Calculated properties

r2SCAN+rVV10 gives La3Au3Bi4 (I-43d, No. 220) an electron occupation of the 6s subshell per bismuth atom of 1.7, a centre of gravity of the occupied Bi 6s states with respect to the top of the valence band of -10.74 eV, an electron occupation of the 6p subshell per bismuth atom of 3.6 and a centre of gravity of the occupied Bi 6p states with respect to the top of the valence band of -2.23 eV.